Relaxed structures from a DFT study of the etch step (*Ge)GeF3 + H2O(g) → *GeH + GeF3(OH)(g) (H2O breaking the last Ge-Ge back bond; once the site has reacted with 2 HF) on Ge(110), with one H on each top Ge atom

They can include metastable forms, forms that only their symmetry keeps from distorting, and reference structures, such as a clean host or a free molecule. Many lattices were held, and may come from another functional. Learned potentials proposed many of the starting structures, and made any amorphous part.

A slab (3 F, 60 Ge and 25 H atoms), relaxed in r2SCAN+rVV10 with the first 24 atoms held:
88
Lattice="11.9997 0 0 0 11.3135 0 0 0 25" pbc="T T F"
H 2 0.518 6
H 6 0.518 6
H 10 0.518 6
H 0 3.724 6
H 4 3.724 6
H 8 3.724 6
H 2 6.175 6
H 6 6.175 6
H 10 6.175 6
H 0 9.381 6
H 4 9.381 6
H 8 9.381 6
Ge 2 1.414 7.253
Ge 6 1.414 7.253
Ge 10 1.414 7.253
Ge 0 2.828 7.253
Ge 4 2.828 7.253
Ge 8 2.828 7.253
Ge 2 7.071 7.253
Ge 6 7.071 7.253
Ge 10 7.071 7.253
Ge 0 8.485 7.253
Ge 4 8.485 7.253
Ge 8 8.485 7.253
Ge 9.99 0.005 9.233
Ge 0.003 4.232 9.231
Ge 4.012 4.237 9.236
Ge 10.002 5.645 9.227
Ge 2 5.651 9.226
Ge 6.004 5.66 9.241
Ge 4.008 9.902 9.244
Ge 7.999 9.905 9.242
Ge 11.994 9.924 9.218
Ge 2.01 11.309 9.227
Ge 6.001 0.011 9.289
Ge 7.992 4.23 9.252
Ge 2.019 1.396 11.224
Ge 9.997 1.387 11.247
Ge 0.004 2.787 11.202
Ge 3.996 2.841 11.247
Ge 1.971 7.118 11.174
Ge 6.014 7.075 11.235
Ge 10.03 7.082 11.199
Ge 4.005 8.477 11.229
Ge 8.021 8.478 11.224
Ge 11.991 8.542 11.216
Ge 6.003 1.425 11.349
Ge 8.015 2.827 11.273
Ge 3.937 4.362 13.146
Ge 1.925 5.692 13.117
Ge 2.023 0.005 13.236
Ge 0.002 4.214 13.157
Ge 8.01 4.285 13.229
Ge 5.994 5.684 13.235
Ge 10.032 5.651 13.162
Ge 0.006 9.926 13.243
Ge 9.993 0.017 13.281
Ge 3.947 9.799 13.29
Ge 8.076 9.792 13.29
Ge 6.018 11.126 13.292
H 5.264 2.246 14.8
Ge 3.946 2.977 15.106
Ge 1.932 6.99 15.143
Ge 2.065 1.461 15.186
Ge 10.064 1.479 15.244
Ge 0.07 2.832 15.151
Ge 10.076 7.011 15.164
Ge 0.011 8.464 15.186
Ge 5.991 7.051 15.259
Ge 3.917 8.349 15.265
Ge 8.065 8.341 15.268
Ge 8.334 3.182 15.367
Ge 6.116 0.21 15.79
H 6.988 2.783 15.967
H 8.896 4.27 16.295
H 0.077 3.765 16.387
H 4.117 3.776 16.407
H 1.861 6.028 16.354
H 10.188 6.111 16.415
F 5.882 9.917 16.447
H 2.091 0.599 16.466
H 10.17 0.614 16.513
H 5.995 6.072 16.459
H 3.657 9.214 16.511
H 8.24 9.219 16.516
H 0.017 9.334 16.464
F 7.662 0.46 16.56
F 5.052 1.017 16.913

A slab (3 F, 60 Ge and 25 H atoms), relaxed in r2SCAN+rVV10 with the first 24 atoms held:
88
Lattice="11.9997 0 0 0 11.3135 0 0 0 25" pbc="T T F"
H 2 0.518 6
H 6 0.518 6
H 10 0.518 6
H 0 3.724 6
H 4 3.724 6
H 8 3.724 6
H 2 6.175 6
H 6 6.175 6
H 10 6.175 6
H 0 9.381 6
H 4 9.381 6
H 8 9.381 6
Ge 2 1.414 7.253
Ge 6 1.414 7.253
Ge 10 1.414 7.253
Ge 0 2.828 7.253
Ge 4 2.828 7.253
Ge 8 2.828 7.253
Ge 2 7.071 7.253
Ge 6 7.071 7.253
Ge 10 7.071 7.253
Ge 0 8.485 7.253
Ge 4 8.485 7.253
Ge 8 8.485 7.253
Ge 4.007 4.232 9.241
Ge 7.989 4.232 9.242
Ge 11.998 4.233 9.233
Ge 2 5.648 9.226
Ge 9.997 5.648 9.227
Ge 5.998 5.662 9.242
Ge 0 9.926 9.214
Ge 4.01 9.903 9.247
Ge 7.991 9.903 9.247
Ge 2.011 11.309 9.229
Ge 9.99 11.311 9.23
Ge 6 0.015 9.28
Ge 2.004 1.375 11.244
Ge 9.997 1.376 11.247
Ge 0.002 2.783 11.205
Ge 3.989 2.81 11.241
Ge 8.013 2.811 11.243
Ge 1.974 7.12 11.173
Ge 5.999 7.087 11.231
Ge 10.023 7.118 11.174
Ge 11.997 8.547 11.21
Ge 6.001 1.404 11.343
Ge 3.995 8.5 11.253
Ge 8.003 8.499 11.253
Ge 3.941 4.34 13.13
Ge 8.066 4.334 13.138
Ge 1.938 5.699 13.126
Ge 10.068 5.696 13.126
Ge 0.003 4.223 13.154
Ge 6.005 5.656 13.204
Ge 3.968 9.819 13.332
Ge 8.035 9.818 13.333
Ge -0.001 9.896 13.259
Ge 6.002 11.193 13.328
Ge 2.009 11.303 13.274
Ge 9.991 11.307 13.279
H 5.031 2.206 14.921
H 6.98 2.2 14.912
Ge 1.954 1.46 15.223
Ge 10.047 1.461 15.231
Ge 0.001 2.864 15.168
Ge 8.243 3.045 15.162
Ge 3.754 3.05 15.155
Ge 1.957 6.986 15.169
Ge 6.004 6.986 15.229
Ge 10.051 6.983 15.169
Ge 0.003 8.427 15.21
Ge 3.968 8.316 15.276
Ge 8.041 8.314 15.277
Ge 5.999 0.705 15.716
F 7.393 11.138 16.324
F 4.595 11.155 16.326
H 0.005 3.792 16.406
H 3.94 3.864 16.444
H 8.045 3.854 16.444
H 1.886 6.009 16.368
H 6.004 6.02 16.438
H 10.121 6.006 16.368
H 1.971 0.642 16.528
H 10.03 0.641 16.534
H 0.002 9.312 16.479
H 3.879 9.067 16.61
H 8.135 9.062 16.613
F 6.01 1.861 17.038

A slab (3 F, 60 Ge and 25 H atoms), relaxed in r2SCAN+rVV10 with the first 24 atoms held:
88
Lattice="11.9997 0 0 0 11.3135 0 0 0 27.5" pbc="T T F"
H 2 0.518 6
H 6 0.518 6
H 10 0.518 6
H 0 3.724 6
H 4 3.724 6
H 8 3.724 6
H 2 6.175 6
H 6 6.175 6
H 10 6.175 6
H 0 9.381 6
H 4 9.381 6
H 8 9.381 6
Ge 2 1.414 7.253
Ge 6 1.414 7.253
Ge 10 1.414 7.253
Ge 0 2.828 7.253
Ge 4 2.828 7.253
Ge 8 2.828 7.253
Ge 2 7.071 7.253
Ge 6 7.071 7.253
Ge 10 7.071 7.253
Ge 0 8.485 7.253
Ge 4 8.485 7.253
Ge 8 8.485 7.253
Ge 9.987 0.003 9.23
Ge 4.01 4.235 9.233
Ge 11.998 4.233 9.228
Ge 1.998 5.648 9.224
Ge 9.998 5.644 9.228
Ge 6.002 5.658 9.239
Ge 4.006 9.906 9.238
Ge 7.996 9.905 9.238
Ge 11.991 9.923 9.217
Ge 2.006 11.309 9.227
Ge 6 0.013 9.291
Ge 7.989 4.227 9.254
Ge 2.009 1.393 11.224
Ge 9.989 1.386 11.241
Ge 3.987 2.836 11.243
Ge 11.996 2.787 11.198
Ge 1.968 7.118 11.169
Ge 6.009 7.074 11.231
Ge 10.023 7.081 11.197
Ge 4.002 8.479 11.219
Ge 8.014 8.476 11.218
Ge 11.986 8.538 11.211
Ge 8.008 2.824 11.276
Ge 5.996 1.422 11.354
Ge 3.929 4.359 13.138
Ge 1.917 5.69 13.111
Ge 2.015 0.002 13.238
Ge 11.995 4.212 13.154
Ge 8.005 4.283 13.229
Ge 10.026 5.648 13.159
Ge 5.987 5.679 13.228
Ge 0 9.919 13.239
Ge 9.988 0.015 13.272
Ge 3.938 9.794 13.285
Ge 8.07 9.788 13.285
Ge 6.01 11.12 13.298
H 5.252 2.239 14.794
Ge 0.055 2.83 15.147
Ge 3.937 2.976 15.097
Ge 1.918 6.979 15.14
Ge 2.054 1.464 15.186
Ge 10.052 1.474 15.236
Ge 10.065 7.004 15.162
Ge -0.001 8.457 15.182
Ge 5.981 7.044 15.253
Ge 3.904 8.335 15.256
Ge 8.055 8.334 15.261
Ge 8.321 3.175 15.371
Ge 6.108 0.194 15.796
H 6.965 2.764 15.96
H 8.876 4.263 16.313
H 1.85 6.015 16.35
H 0.06 3.763 16.383
H 4.111 3.776 16.397
H 10.176 6.103 16.413
H 2.081 0.606 16.468
H 10.164 0.608 16.504
H 5.988 6.067 16.454
H 3.646 9.199 16.503
H 8.228 9.212 16.511
H 0.009 9.327 16.461
F 5.868 9.906 16.464
F 7.658 0.445 16.554
F 5.047 1.015 16.91

A slab (3 F, 60 Ge, 27 H and 1 O atoms), relaxed in r2SCAN+rVV10 with the first 24 atoms held:
91
Lattice="11.9997 0 0 0 11.3135 0 0 0 27.5" pbc="T T F"
H 2 0.518 6
H 6 0.518 6
H 10 0.518 6
H 0 3.724 6
H 4 3.724 6
H 8 3.724 6
H 2 6.175 6
H 6 6.175 6
H 10 6.175 6
H 0 9.381 6
H 4 9.381 6
H 8 9.381 6
Ge 2 1.414 7.253
Ge 6 1.414 7.253
Ge 10 1.414 7.253
Ge 0 2.828 7.253
Ge 4 2.828 7.253
Ge 8 2.828 7.253
Ge 2 7.071 7.253
Ge 6 7.071 7.253
Ge 10 7.071 7.253
Ge 0 8.485 7.253
Ge 4 8.485 7.253
Ge 8 8.485 7.253
Ge 0 4.232 9.232
Ge 4.012 4.234 9.24
Ge 7.994 4.233 9.239
Ge 2.001 5.645 9.224
Ge 10.001 5.649 9.226
Ge 6.003 5.661 9.247
Ge 0.005 9.922 9.219
Ge 4.011 9.902 9.243
Ge 7.993 9.904 9.243
Ge 2.015 11.31 9.231
Ge 9.993 11.308 9.232
Ge 6.001 0.015 9.279
Ge 2.01 1.378 11.244
Ge 9.994 1.378 11.244
Ge 0.003 2.777 11.197
Ge 3.994 2.818 11.242
Ge 8.01 2.816 11.24
Ge 1.983 7.109 11.173
Ge 6.006 7.081 11.243
Ge 10.028 7.116 11.174
Ge 0.008 8.535 11.208
Ge 4.003 8.492 11.241
Ge 8.006 8.497 11.244
Ge 6.001 1.406 11.341
Ge 0.005 4.21 13.147
Ge 8.055 4.349 13.13
Ge 3.96 4.351 13.134
Ge 1.94 5.684 13.121
Ge 10.074 5.683 13.115
Ge 6.009 5.697 13.255
Ge 3.962 9.814 13.313
Ge 8.042 9.817 13.319
Ge 0.002 9.884 13.257
Ge 6 11.177 13.312
Ge 2.006 11.299 13.268
Ge 9.998 11.3 13.268
H 5.013 2.21 14.908
H 6.986 2.17 14.865
Ge 8.242 3.039 15.14
Ge 1.946 1.451 15.22
Ge 10.045 1.452 15.221
Ge 11.997 2.855 15.164
Ge 3.734 3.058 15.154
Ge 1.96 6.974 15.157
Ge 10.057 6.966 15.151
Ge 0.005 8.41 15.204
Ge 6.009 7.042 15.301
Ge 3.951 8.335 15.272
Ge 8.073 8.329 15.269
Ge 5.955 0.731 15.679
F 4.539 11.215 16.32
H 0.004 3.78 16.405
H 8.018 3.825 16.439
H 3.936 3.857 16.449
H 1.894 6.006 16.363
H 10.112 6 16.36
F 7.289 11.092 16.358
H 1.956 0.648 16.532
H 10.012 0.64 16.53
H 6.006 6.068 16.499
H 0.005 9.288 16.477
H 3.756 9.131 16.566
H 8.314 9.107 16.566
F 6.015 1.88 17.009
H 6.572 9.824 17.654
O 6.124 9.07 18.062
H 5.293 9.443 18.372

A slab (3 F, 60 Ge, 27 H and 1 O atoms), relaxed in r2SCAN+rVV10 with the first 24 atoms held:
91
Lattice="11.9997 0 0 0 11.3135 0 0 0 27.5" pbc="T T F"
H 2 0.518 6
H 6 0.518 6
H 10 0.518 6
H 0 3.724 6
H 4 3.724 6
H 8 3.724 6
H 2 6.175 6
H 6 6.175 6
H 10 6.175 6
H 0 9.381 6
H 4 9.381 6
H 8 9.381 6
Ge 2 1.414 7.253
Ge 6 1.414 7.253
Ge 10 1.414 7.253
Ge 0 2.828 7.253
Ge 4 2.828 7.253
Ge 8 2.828 7.253
Ge 2 7.071 7.253
Ge 6 7.071 7.253
Ge 10 7.071 7.253
Ge 0 8.485 7.253
Ge 4 8.485 7.253
Ge 8 8.485 7.253
Ge 8.001 4.232 9.248
Ge 3.997 4.271 9.202
Ge 11.986 4.253 9.243
Ge 1.992 5.658 9.233
Ge 6.018 5.663 9.243
Ge 0.013 9.877 9.248
Ge 4.011 9.892 9.23
Ge 2.006 11.301 9.226
Ge 6.014 11.298 9.228
Ge 10.011 11.305 9.246
Ge 9.975 5.678 9.257
Ge 8.01 9.89 9.256
Ge 2.008 1.397 11.212
Ge 5.98 1.416 11.2
Ge 10.007 1.407 11.243
Ge 0.012 2.818 11.222
Ge 4.004 2.842 11.153
Ge 8 2.814 11.249
Ge 0.014 8.429 11.231
Ge 4.029 8.454 11.207
Ge 2.045 7.017 11.262
Ge 6.033 7.053 11.264
Ge 9.972 7.094 11.273
Ge 7.96 8.581 11.338
Ge 4.14 4.104 13.236
Ge 0.077 4.216 13.227
Ge 10.055 5.639 13.243
Ge 11.936 9.835 13.21
Ge 3.961 9.874 13.175
Ge 1.93 11.22 13.155
Ge 9.996 0.024 13.266
Ge 5.74 0.243 13.336
Ge 8.069 4.21 13.265
Ge 2.108 5.559 13.259
Ge 6.063 5.629 13.272
Ge 7.866 10.096 13.369
Ge 4.473 2.118 14.705
Ge 2.209 1.287 15.12
Ge 10.265 1.439 15.239
Ge 0.282 2.788 15.195
Ge 2.028 7.04 15.198
Ge 6.005 7.098 15.236
Ge 9.994 7.092 15.201
Ge 0.021 8.431 15.201
Ge 3.992 8.472 15.169
Ge 7.997 8.506 15.235
Ge 8.332 2.897 15.31
H 7.152 1.937 15.506
H 5.138 2.491 16.047
H 2.165 0.397 16.388
H 3.944 9.408 16.404
H 10.211 0.524 16.489
H 0.308 3.68 16.46
H 8.375 3.852 16.516
H 2.042 6.181 16.488
H 5.988 6.204 16.501
H 9.942 6.214 16.477
H 0.06 9.343 16.453
H 8.07 9.309 16.559
H 6.148 11.147 16.679
Ge 6.172 0.161 18.149
F 6.389 1.874 18.281
O 5.91 9.029 18.279
H 5.095 8.938 18.787
H 6.623 8.803 18.891
F 4.713 11.287 19.046
F 7.517 10.956 19.095

A slab (3 F, 60 Ge, 27 H and 1 O atoms), relaxed in r2SCAN+rVV10 with the first 24 atoms held:
91
Lattice="11.9997 0 0 0 11.3135 0 0 0 27.5" pbc="T T F"
H 2 0.518 6
H 6 0.518 6
H 10 0.518 6
H 0 3.724 6
H 4 3.724 6
H 8 3.724 6
H 2 6.175 6
H 6 6.175 6
H 10 6.175 6
H 0 9.381 6
H 4 9.381 6
H 8 9.381 6
Ge 2 1.414 7.253
Ge 6 1.414 7.253
Ge 10 1.414 7.253
Ge 0 2.828 7.253
Ge 4 2.828 7.253
Ge 8 2.828 7.253
Ge 2 7.071 7.253
Ge 6 7.071 7.253
Ge 10 7.071 7.253
Ge 0 8.485 7.253
Ge 4 8.485 7.253
Ge 8 8.485 7.253
Ge 2.003 0 9.236
Ge 9.997 -0.001 9.238
Ge 0 4.243 9.234
Ge 4 4.24 9.248
Ge 7.999 4.244 9.242
Ge 2 5.654 9.236
Ge 5.998 5.655 9.239
Ge 10.001 5.655 9.235
Ge 0.001 9.904 9.234
Ge 4 9.897 9.238
Ge 7.998 9.898 9.237
Ge 5.998 11.31 9.227
Ge 2.002 1.411 11.232
Ge 6 1.404 11.215
Ge 9.998 1.413 11.233
Ge 0.001 2.825 11.226
Ge 7.996 2.827 11.242
Ge 1.998 7.065 11.231
Ge 5.998 7.061 11.24
Ge 10.009 7.07 11.227
Ge 0.003 8.492 11.229
Ge 3.998 8.48 11.235
Ge 8.002 8.477 11.232
Ge 4.004 2.824 11.252
Ge 9.993 0.003 13.231
Ge 0.004 4.222 13.231
Ge 8.002 4.244 13.241
Ge 2.001 5.646 13.224
Ge 10.01 5.647 13.212
Ge 5.999 5.656 13.249
Ge 0 9.906 13.227
Ge 3.996 9.885 13.236
Ge 8.002 9.893 13.227
Ge 2.007 11.312 13.227
Ge 5.996 11.278 13.174
Ge 4.004 4.229 13.263
H 5.997 0.884 14.4
Ge 1.976 1.393 15.221
Ge 9.996 1.417 15.215
Ge 11.995 2.779 15.202
Ge 1.992 7.075 15.202
Ge 5.987 7.085 15.23
Ge 10.033 7.063 15.197
Ge 8.02 8.428 15.184
Ge 0.008 8.478 15.199
Ge 3.983 8.47 15.224
Ge 8.195 3.019 15.334
Ge 3.774 2.997 15.363
H 6.876 2.366 15.748
H 5.085 2.348 15.831
H 3.377 4.041 16.429
H 8.575 4.052 16.417
H 1.956 0.486 16.471
H 9.995 0.514 16.475
H -0.001 3.685 16.459
H 1.965 6.188 16.469
H 6.002 6.176 16.485
H 10.037 6.179 16.466
H 8.091 9.313 16.476
H 0.002 9.371 16.463
H 3.944 9.365 16.485
H 6.916 10.475 16.807
O 6.172 11.104 16.761
Ge 5.781 0.522 18.276
F 4.112 0.852 18.311
F 6.575 2.012 18.522
F 6.173 10.844 19.608

A slab (3 F, 60 Ge, 27 H and 1 O atoms), relaxed in r2SCAN+rVV10 with the first 24 atoms held:
91
Lattice="11.9997 0 0 0 11.3135 0 0 0 27.5" pbc="T T F"
H 2 0.518 6
H 6 0.518 6
H 10 0.518 6
H 0 3.724 6
H 4 3.724 6
H 8 3.724 6
H 2 6.175 6
H 6 6.175 6
H 10 6.175 6
H 0 9.381 6
H 4 9.381 6
H 8 9.381 6
Ge 2 1.414 7.253
Ge 6 1.414 7.253
Ge 10 1.414 7.253
Ge 0 2.828 7.253
Ge 4 2.828 7.253
Ge 8 2.828 7.253
Ge 2 7.071 7.253
Ge 6 7.071 7.253
Ge 10 7.071 7.253
Ge 0 8.485 7.253
Ge 4 8.485 7.253
Ge 8 8.485 7.253
Ge 9.989 0.003 9.231
Ge -0.001 4.234 9.228
Ge 4.011 4.236 9.233
Ge 2 5.649 9.226
Ge 9.998 5.643 9.227
Ge 6.002 5.659 9.24
Ge 4.006 9.905 9.238
Ge 7.998 9.905 9.238
Ge 11.993 9.922 9.219
Ge 2.006 11.31 9.228
Ge 6.001 0.011 9.292
Ge 7.988 4.227 9.253
Ge 2.008 1.395 11.224
Ge 9.989 1.386 11.241
Ge 3.986 2.839 11.243
Ge 11.995 2.788 11.197
Ge 1.968 7.116 11.174
Ge 6.007 7.074 11.235
Ge 10.023 7.079 11.197
Ge 4 8.48 11.22
Ge 8.015 8.473 11.215
Ge 11.986 8.536 11.212
Ge 8.011 2.827 11.276
Ge 5.998 1.427 11.355
Ge 3.931 4.36 13.142
Ge 1.917 5.688 13.116
Ge 2.009 0.011 13.241
Ge 11.994 4.211 13.154
Ge 8.011 4.288 13.229
Ge 5.989 5.68 13.234
Ge 10.029 5.653 13.162
Ge 0.001 9.916 13.241
Ge 9.992 0.015 13.271
Ge 3.929 9.796 13.285
Ge 8.077 9.786 13.279
Ge 6.011 11.107 13.285
H 5.211 2.176 14.748
Ge 3.929 2.957 15.087
Ge 1.922 6.98 15.143
Ge 2.035 1.461 15.199
Ge 10.048 1.471 15.236
Ge 0.045 2.835 15.151
Ge 10.068 7.008 15.167
Ge 0.004 8.46 15.192
Ge 5.975 7.054 15.253
Ge 3.9 8.346 15.258
Ge 8.056 8.336 15.257
Ge 8.297 3.153 15.36
Ge 6.122 0.18 15.8
H 6.925 2.708 15.883
H 8.796 4.227 16.35
H 4.166 3.734 16.392
H 0.043 3.77 16.385
H 1.859 6.018 16.354
H 10.167 6.098 16.412
H 2.059 0.597 16.475
H 10.155 0.605 16.503
H 5.984 6.081 16.459
H 3.632 9.213 16.5
H 8.228 9.227 16.499
H 0.017 9.333 16.467
F 5.856 9.913 16.514
F 7.648 0.439 16.602
F 5.045 1.009 16.922
H 3.897 11.258 18.068
O 3.193 10.74 18.48
H 3.651 10.179 19.113

A slab (3 F, 60 Ge, 27 H and 1 O atoms), relaxed in r2SCAN+rVV10 with the first 24 atoms held:
91
Lattice="11.9997 0 0 0 11.3135 0 0 0 27.5" pbc="T T F"
H 2 0.518 6
H 6 0.518 6
H 10 0.518 6
H 0 3.724 6
H 4 3.724 6
H 8 3.724 6
H 2 6.175 6
H 6 6.175 6
H 10 6.175 6
H 0 9.381 6
H 4 9.381 6
H 8 9.381 6
Ge 2 1.414 7.253
Ge 6 1.414 7.253
Ge 10 1.414 7.253
Ge 0 2.828 7.253
Ge 4 2.828 7.253
Ge 8 2.828 7.253
Ge 2 7.071 7.253
Ge 6 7.071 7.253
Ge 10 7.071 7.253
Ge 0 8.485 7.253
Ge 4 8.485 7.253
Ge 8 8.485 7.253
Ge 0.002 4.236 9.233
Ge 4.009 4.235 9.236
Ge 7.993 4.234 9.24
Ge 2.003 5.653 9.229
Ge 6.001 5.66 9.239
Ge 9.998 5.652 9.231
Ge 4.008 9.897 9.248
Ge 7.993 9.902 9.245
Ge 11.998 9.919 9.217
Ge 2.01 11.306 9.232
Ge 9.992 11.307 9.225
Ge 5.998 0.009 9.277
Ge 2.01 1.374 11.244
Ge 9.998 1.375 11.229
Ge 0.004 2.781 11.2
Ge 3.989 2.813 11.231
Ge 8.014 2.805 11.233
Ge 1.979 7.122 11.179
Ge 6.004 7.076 11.233
Ge 10.013 7.101 11.195
Ge 8 8.497 11.249
Ge 11.994 8.532 11.21
Ge 6.003 1.408 11.334
Ge 4.007 8.499 11.26
Ge 3.93 4.344 13.118
Ge 1.922 5.696 13.125
Ge 10.032 5.658 13.141
Ge 11.989 4.215 13.153
Ge 8.036 4.261 13.174
Ge 6.009 5.634 13.2
Ge 0.013 9.895 13.247
Ge 3.992 9.829 13.34
Ge 8.047 9.828 13.322
Ge 6.028 11.222 13.337
Ge 2.023 11.302 13.275
Ge 10.006 11.304 13.252
H 5.058 2.282 14.954
Ge 10.063 1.425 15.218
Ge 1.957 1.455 15.226
Ge 0.002 2.85 15.16
Ge 3.734 3.076 15.153
Ge 1.961 6.988 15.164
Ge 6.022 6.976 15.218
Ge 10.063 6.984 15.162
Ge 0.01 8.432 15.198
Ge 8.318 3.071 15.273
Ge 3.986 8.301 15.27
Ge 8.054 8.318 15.258
H 6.952 2.369 15.435
Ge 5.878 0.718 15.754
F 4.4 11.156 16.143
H 11.981 3.776 16.399
H 3.881 3.922 16.426
H 8.468 4.091 16.409
H 1.885 6.019 16.369
H 6.034 6.017 16.434
H 10.136 6.048 16.392
H 10.097 0.538 16.475
H 1.947 0.656 16.54
H 0 9.313 16.47
F 7.158 11.076 16.51
H 3.911 9.021 16.623
H 8.152 9.086 16.583
F 5.683 1.752 17.184
H 8.219 0.937 17.887
O 8.357 1.857 18.144
H 7.45 2.166 18.262

A slab (3 F, 60 Ge, 27 H and 1 O atoms), relaxed in r2SCAN+rVV10 with the first 24 atoms held:
91
Lattice="11.9997 0 0 0 11.3135 0 0 0 27.5" pbc="T T F"
H 2 0.518 6
H 6 0.518 6
H 10 0.518 6
H 0 3.724 6
H 4 3.724 6
H 8 3.724 6
H 2 6.175 6
H 6 6.175 6
H 10 6.175 6
H 0 9.381 6
H 4 9.381 6
H 8 9.381 6
Ge 2 1.414 7.253
Ge 6 1.414 7.253
Ge 10 1.414 7.253
Ge 0 2.828 7.253
Ge 4 2.828 7.253
Ge 8 2.828 7.253
Ge 2 7.071 7.253
Ge 6 7.071 7.253
Ge 10 7.071 7.253
Ge 0 8.485 7.253
Ge 4 8.485 7.253
Ge 8 8.485 7.253
Ge 2.012 0.003 9.23
Ge -0.001 4.233 9.229
Ge 7.988 4.234 9.233
Ge 2.001 5.643 9.227
Ge 9.999 5.65 9.226
Ge 5.997 5.659 9.238
Ge 0.008 9.924 9.217
Ge 4.003 9.905 9.238
Ge 7.998 9.906 9.239
Ge 9.995 11.311 9.229
Ge 6.001 0.009 9.291
Ge 4.01 4.227 9.252
Ge 2.012 1.384 11.242
Ge 9.992 1.393 11.228
Ge 0.006 2.787 11.198
Ge 8.015 2.839 11.244
Ge 1.979 7.081 11.195
Ge 5.995 7.079 11.226
Ge 10.034 7.121 11.171
Ge 0.016 8.538 11.21
Ge 3.987 8.475 11.214
Ge 8.001 8.487 11.226
Ge 3.99 2.826 11.273
Ge 6.003 1.426 11.352
Ge 8.074 4.373 13.131
Ge 10.091 5.692 13.11
Ge 9.989 0.005 13.249
Ge 0.015 4.215 13.152
Ge 3.999 4.295 13.218
Ge 1.978 5.656 13.16
Ge 6.016 5.694 13.223
Ge -0.001 9.911 13.244
Ge 2.011 0.006 13.27
Ge 3.926 9.773 13.286
Ge 8.061 9.796 13.303
Ge 5.978 11.113 13.286
H 6.819 2.161 14.671
Ge 11.968 2.838 15.149
Ge 8.07 2.963 15.068
Ge 10.085 6.972 15.144
Ge 1.96 1.467 15.23
Ge 9.969 1.477 15.193
Ge 1.942 6.998 15.172
Ge 0.005 8.449 15.191
Ge 3.723 3.139 15.338
Ge 6.02 7.021 15.272
Ge 3.954 8.325 15.271
Ge 8.093 8.319 15.265
Ge 5.872 0.232 15.792
H 5.104 2.655 15.808
H 10.152 6.003 16.349
H 7.785 3.716 16.375
H 11.972 3.768 16.388
H 3.276 4.192 16.371
H 6.013 6.001 16.428
H 1.839 6.079 16.409
H 1.858 0.607 16.503
H 9.93 0.627 16.48
H 3.772 9.234 16.495
H 8.361 9.179 16.513
H 11.994 9.325 16.466
F 6.16 9.938 16.465
F 4.369 0.437 16.656
F 6.979 1.037 16.875
H 5.819 8.876 18.022
O 5.674 8.005 18.415
H 5.637 8.161 19.363

A slab (3 F, 60 Ge, 27 H and 1 O atoms), relaxed in r2SCAN+rVV10 with the first 24 atoms held:
91
Lattice="11.9997 0 0 0 11.3135 0 0 0 27.5" pbc="T T F"
H 2 0.518 6
H 6 0.518 6
H 10 0.518 6
H 0 3.724 6
H 4 3.724 6
H 8 3.724 6
H 2 6.175 6
H 6 6.175 6
H 10 6.175 6
H 0 9.381 6
H 4 9.381 6
H 8 9.381 6
Ge 2 1.414 7.253
Ge 6 1.414 7.253
Ge 10 1.414 7.253
Ge 0 2.828 7.253
Ge 4 2.828 7.253
Ge 8 2.828 7.253
Ge 2 7.071 7.253
Ge 6 7.071 7.253
Ge 10 7.071 7.253
Ge 0 8.485 7.253
Ge 4 8.485 7.253
Ge 8 8.485 7.253
Ge -0.001 4.235 9.231
Ge 4.011 4.233 9.239
Ge 7.989 4.233 9.239
Ge 2.002 5.648 9.226
Ge 9.997 5.648 9.226
Ge 6 5.663 9.247
Ge 0 9.923 9.217
Ge 4.008 9.903 9.242
Ge 7.993 9.902 9.242
Ge 2.01 11.309 9.23
Ge 9.989 11.309 9.23
Ge 6 0.013 9.282
Ge 2.008 1.379 11.24
Ge 9.991 1.379 11.241
Ge -0.001 2.776 11.193
Ge 3.994 2.816 11.241
Ge 8.006 2.816 11.241
Ge 1.978 7.112 11.175
Ge 6 7.081 11.246
Ge 10.022 7.112 11.175
Ge 0 8.534 11.205
Ge 3.997 8.495 11.241
Ge 8.002 8.495 11.243
Ge 6 1.401 11.348
Ge 0 4.2 13.147
Ge 3.954 4.345 13.137
Ge 8.047 4.345 13.137
Ge 1.932 5.674 13.116
Ge 10.068 5.675 13.116
Ge 6 5.696 13.258
Ge 3.96 9.819 13.311
Ge 8.038 9.818 13.315
Ge 0 9.885 13.251
Ge 5.999 11.182 13.33
Ge 2.004 11.301 13.264
Ge 9.995 11.3 13.266
H 5.018 2.185 14.923
H 6.986 2.18 14.915
Ge 1.947 6.966 15.147
Ge 10.053 6.965 15.147
Ge 1.952 1.444 15.222
Ge 10.05 1.444 15.223
Ge 0.001 2.848 15.168
Ge 3.747 3.043 15.153
Ge 8.254 3.041 15.152
Ge 0 8.412 15.198
Ge 6 7.046 15.305
Ge 3.932 8.326 15.255
Ge 8.068 8.325 15.261
Ge 6 0.717 15.717
H 0.001 3.78 16.403
H 3.939 3.846 16.447
H 8.055 3.842 16.446
H 1.9 6.015 16.368
H 10.103 6.013 16.367
F 4.617 11.144 16.367
F 7.381 11.137 16.364
H 1.98 0.623 16.525
H 10.023 0.623 16.526
H 5.997 6.07 16.501
H 3.684 9.114 16.545
H 0.001 9.29 16.472
H 8.315 9.11 16.553
F 6.007 1.864 17.048
H 5.237 9.632 17.841
H 6.743 9.646 17.857
O 5.994 9.057 18.008
